First-principles data

At the DFT-r2SCAN level, monoclinic CaO5Te2 (P21/c, No. 14) (at 300 kelvin) shows a median free path (heat carriers) of 20 nm, a median speed (heat carriers) of 2.0 km/s and a median lifetime (heat carriers) of 9.0 ps.

At the DFT-r2SCAN level, orthorhombic barium disilicide (at 600 kelvin) shows a median free path (heat carriers) of 16 nm, a median speed (heat carriers) of 2.2 km/s and a median lifetime (heat carriers) of 7.2 ps.

According to DFT-r2SCAN, cubic Cs3N11P6 (P4132, No. 213) (at 300 kelvin) has a median free path (heat carriers) of 21 nm, a median speed (heat carriers) of 2.4 km/s and a median lifetime (heat carriers) of 25 ps.

According to DFT-r2SCAN, monoclinic La2S6ScY (P21/c, No. 14) (at 600 kelvin) has a median free path (heat carriers) of 10 nm, a median speed (heat carriers) of 2.2 km/s and a median lifetime (heat carriers) of 4.4 ps.

According to DFT-r2SCAN, trigonal BiO6TaZr (P-31c, No. 163) (at 300 kelvin) has a median free path (heat carriers) of 1.2 nm, a median speed (heat carriers) of 2.0 km/s and a median lifetime (heat carriers) of 0.68 ps.

According to r2SCAN+U, rhombohedral BaMo2NiO8 (R-3, No. 148) (at 600 kelvin) has a median free path (heat carriers) of 3.4 nm, a median speed (heat carriers) of 2.1 km/s and a median lifetime (heat carriers) of 1.5 ps.

According to DFT-r2SCAN, Ni3P (I-4) (at 300 K) has a median free path (heat carriers) of 22 nm, a median speed (heat carriers) of 2.6 km/s and a median lifetime (heat carriers) of 6.6 ps.

At the DFT-r2SCAN level, orthorhombic Cu2S2SiTe2Zn (Fmm2, No. 42) (at 600 kelvin) shows a median free path (heat carriers) of 38 nm, a median speed (heat carriers) of 2.2 km/s and a median lifetime (heat carriers) of 15 ps.